DFT results

| compound | system | functional | remark | μ_Al in the PAW sphere at defect charge state q = +2 [μB] |
|---|---|---|---|---|
| tetragonal ZrO2 | Al on the Zr site | r2SCAN meta-GGA | this charge state isn't settled | 0.00 |